Computed values

1. 3C-SiC [F-43m], H on C's site, neutral, 1 unpaired electron, H relaxed off the site: r²SCAN on-site force constant of H (softest direction) 3.1 eV/Å², on-site force constant of H (intermediate direction) 4.0 eV/Å², on-site force constant of H (stiffest direction) 6.1 eV/Å²
2. zinc-blende gallium(III) phosphide [F-43m], H interstitial (H_i), q = +1: PBEsol (remark: rough, as an atom is too loosely held to be harmonic) on-site force constant of H (softest direction) 0.4 eV/Å², on-site force constant of H (intermediate direction) 0.4 eV/Å², on-site force constant of H (stiffest direction) 19.0 eV/Å²